Simulation summary

According to PBEsol, a neutral F vacancy defect (v_F) in a sheet of ZrF4 (zirconium tetrafluoride) (40 atoms/cell) has a work function of 3.83 eV.